{"compound": "rhombohedral O8Pt3Zn2", "space_group": "R-3m, no. 166", "method": "r2SCAN meta-GGA", "volume [Å3/atom]": 11.5}
{"compound": "tetragonal Cl2InNa", "space_group": "P4/mmm, no. 123", "method": "r2SCAN, of the electrons alone, at long wavelengths", "Δn": 0.036, "RI": 2.128}
{"compound": "CsLiMoO4", "space_group": "F-43m", "method": "r2SCAN+rVV10", "crystal density [g/cm^3]": 3.40, "decomposition energy ΔE_d (compound minus competing phases) [meV per atom]": 11, "cohesion energy [eV per atom]": 5.15}
{"compound": "trigonal GeI2Te3", "space_group": "P-3m1, no. 164", "method": "HSE06 hybrid DFT", "theoretical E_gap [eV]": 1.11}